{"formula": "Li5Fe5Ti2O12", "sg": "C2", "xc": "r2SCAN+U", "shortest Ti–O distance [Å]": 1.96, "shortest Fe–O distance [Å]": 2.03, "shortest Li–O distance [Å]": 2.03}
{"formula": "NbFe2Ni", "sg": "P4/mmm", "xc": "r2SCAN meta-GGA", "Nb atomic magnetic moment μ(Nb) [μB]": -0.67, "Fe atomic magnetic moment μ(Fe) [μB]": 2.11, "Ni atomic magnetic moment μ(Ni) [μB]": -0.19}
{"formula": "ScMnRuAl", "sg": "F-43m", "xc": "r2SCAN meta-GGA", "shear modulus [GPa]": 83.3, "elastic modulus [GPa]": 207, "Poisson's coefficient ν": 0.24, "ρ [g/cc]": 6.19, "hydrostatic bulk modulus [GPa]": 135, "universal anisotropy factor AU": 0.29}
{"formula": "Y2ScCu3", "sg": "P4/mmm", "xc": "r2SCAN meta-GGA", "average volume of yttrium atoms by Bader partitioning [Å^3]": 16.6, "average volume of scandium atoms by Bader partitioning [Å^3]": 11.9, "average volume of copper atoms by Bader partitioning [Å^3]": 23.8}
{"formula": "LaFeRuSi2", "sg": "I-4m2", "xc": "r2SCAN meta-GGA", "bulk modulus B0 [GPa]": 117}
{"formula": "V2PtGa", "sg": "P4/mmm", "xc": "r2SCAN meta-GGA", "ħω_p [eV]": 5.02, "Fermi-surface rms average of vF [×10⁵ m/s]": 4.28, "product of electrical resistivity ρ and carrier mean free path λ [×10⁻¹⁶ Ω m²]": 9.06, "lowest free-carrier plasma energy [eV]": 4.56, "maximum plasma frequency [eV]": 5.23, "electrical resistivity times electron mean free path (ρ·λ) for transport along the best axis [×10⁻¹⁶ Ω m²]": 8.53}
{"formula": "C16H16BrNO2", "sg": "P-1", "xc": "r2SCAN+rVV10", "average volume of carbon atoms by Bader partitioning [Å^3]": 8.8, "average volume of hydrogen atoms by Bader partitioning [Å^3]": 6.5, "average volume of oxygen atoms by Bader partitioning [Å^3]": 15.0, "average volume of nitrogen atoms by Bader partitioning [Å^3]": 10.3, "average volume of bromine atoms by Bader partitioning [Å^3]": 35.4}
{"formula": "YCu2Al4", "sg": "Pnma", "xc": "r2SCAN meta-GGA", "λ at the reflectance dip [nm]": 720, "reflectivity at the bottom of the spectral dip [%]": 52}
{"formula": "LiSrAs", "sg": "Pnma", "xc": "r2SCAN shifted to the HSE06 gap", "a-axis refractive index at 589 nm": 3.33, "refractive index nb at 589 nm": 3.18, "real part of the refractive index for E ∥ c at 589 nm": 3.19}
{"formula": "TiV2O6", "sg": "Cm", "xc": "r2SCAN+U", "Curie–Weiss temperature [K]": 13}
{"formula": "C7H8FNO2S", "sg": "P2_1/c", "xc": "r2SCAN+rVV10", "effective mass of holes at an angle of 7° to [10−1] [mₑ]": 6.3, "m* of holes at 21° from the normal to (001) [mₑ]": 8.0, "hole effective mass along the b axis [mₑ]": 17}
{"formula": "Rh2Pt8Ag", "sg": "C2/m", "xc": "r2SCAN meta-GGA", "ħω_p [eV]": 4.34, "Fermi-surface rms average of vF [×10⁵ m/s]": 2.94, "product of electrical resistivity ρ and carrier mean free path λ [×10⁻¹⁶ Ω m²]": 9.24, "lowest free-carrier plasma energy [eV]": 4.01, "maximum plasma frequency [eV]": 4.67, "electrical resistivity times electron mean free path (ρ·λ) for transport along the best axis [×10⁻¹⁶ Ω m²]": 8.03}